Calculated properties

GW (G₀W₀@r2SCAN) run on Ag2Au4Ga3Al3O12 in C2/m, start: r²SCAN finished: calculated band gap Eg = 2.14 eV
r²SCAN run on hcp iron(0001) surface finished: E_vac − EF = 4.95 eV [experimental value: Fe (Im-3m): work function 4.4 eV (photoelectric)]